1. Cs5Tl3Ni8Cr12O48 in P1: r2SCAN+U shear modulus 36 GPa, Young's modulus 89 GPa
2. TlGaO2 in R32: r2SCAN+rVV10 shear modulus 24.3 GPa, Young's modulus 65.8 GPa